First-principles data

- CuAgZn$_{2}$ [Fm-3m, no. 225]: revTPSS calculated band gap 0.00 eV
- InAl$_{3}$P$_{2}$As$_{2}$ [Amm2, no. 38], under uniaxial strain of +1.2% in the [100] direction: DFT-HSE06 calculated band gap 1.77 eV